Computed values

At the HSE level, Mn substituting for Si in 3C-SiC (3C polytype, charge +1, spin 1, about Td symmetry, nucleus: Si with 4 C at 1.88 to 1.91 Å, 3.1 Å from the atom with the most spin, mean of 12 alike) (remark: may be spin-contaminated; the isotropic part lacks core polarization) shows a ²⁹Si HFC Axx (principal value of smallest magnitude) of -13.8 MHz, a ²⁹Si hyperfine parameter A2 (principal values ordered by magnitude) of -14.3 MHz and a ²⁹Si principal hyperfine coupling constant of largest magnitude of -17.4 MHz.